Calculated properties

## Ga₂Zn₂ScSr [P-3m1, #164]
r2SCAN results
distance between the nearest zinc and gallium atoms: 2.52 Å
distance between the nearest scandium and zinc atoms: 2.89 Å
distance between the nearest strontium and gallium atoms: 3.41 Å